crystal  space group  theory  remark  enthalpy of formation [eV per atom]
ZnGaAlS4  I-4  MS-PBEl  doubtful: it includes the strain energy of another functional's geometry  -0.86